compound, symmetry, system, method, remark, result
ScHfSn, -, "(100) slab, thickness ≈ 8 Å, indexed as {110} in the underlying tetragonal cell, Ti substituted for the outermost Sc", r²SCAN, -, work function 3.90 eV
TiMoAl4, -, "(001) slab, thickness ≈ 12 Å, indexed as {001} in the underlying tetragonal cell, Cu substituted for the outermost Ti", MS1, -, work function 4.65 eV
MgCN2, "R-3m, #166", "Sb atom occupying a C lattice site (Sb_C), substitution level 1/8", r²SCAN, -, total spin moment per cell 1 μB; highest spin moment of any atom 0.233 μB
TiIr3, "P63/mmc, #194", "(10-10) surface, film thickness 9.5 Å", HSE, -, calculated band gap 0.00 eV
Ca2YAg, "P4mm, #99", -, MACE-MPA-0 (machine-learned potential), -, mean atomic volume 32.6 A^3/atom
LaScO3, P-6m2, -, GGA-PBEsol, -, electron effective mass 0.50 m_0
CrRu2, P63/mmc, "(10-10) surface, 14.2 Å film", GGA-PBEsol, -, mean distance to the closest neighbouring atom 2.416 angstrom; height difference between the highest and lowest nuclei in the film 12.94 angstrom; shortest interatomic distance d_min 2.224 angstrom
Ti5VC3, "Cmmm, #65", -, r²SCAN, -, DOS near E_F (about ±0.4 eV) 0.592 states/eV per atom
Ta4Re3Ir, "Pmmm, #47", -, r²SCAN, -, formation energy from the elements -0.47 eV/atom
V2SeS, Pmc21, -, LDA, doubtful: it includes the strain energy of another functional's geometry, formation energy from the elements -0.86 eV/atom
ZrNbCo4, "F-43m, #216", "W atom occupying a Zr lattice site (W_Zr), substitution level 1/4", SevenNet-l3i5 (machine-learned potential), -, substitution energy 0.62 eV
Y8P3Se4S, "R-3m, #166", "Sc atom occupying an Y lattice site (Sc_Y) (next to 2 P, 1 S and 3 Se), substitution level 1/16", GGA-PBEsol, -, DOS near E_F (about ±0.4 eV) 0.343 states/eV per atom
Zr2ZnAl, -, "(010) slab, about 8 Å thick, orientation given in the ordered crystal's axes, with tin in place of the outermost aluminum", GGA-PBEsol, -, work function 3.49 eV
LaRuIn4, -, "(001) slab, ca. 15 Å thick, in the ordered crystal's own setting", vdW-DF-cx, "doubtful: the average over energy may be far from the value at the Fermi level itself, and can even change the other way", DOS near E_F (about ±0.2 eV) 0.532 states/eV per atom
WRhPtNi, "I-4m2, #119", "(1 0 0) surface, film thickness 9.5 Å", HSE, -, calculated band gap 0.00 eV
Ge5Si7, "Pm, #6", "neutral Ge vacancy (V_Ge) (site 2 of 5), 24-atom host supercell", GGA-PBEsol, -, calculated energy separation between the highest filled and lowest empty states 0.000 eV